Simulation summary

Rb2Cd2SbP (P-6m2); r2SCAN+rVV10; enthalpy of formation -0.43 eV/atom
orthorhombic Ca6Al2Sn (Immm); r2SCAN; enthalpy of formation -0.33 eV/atom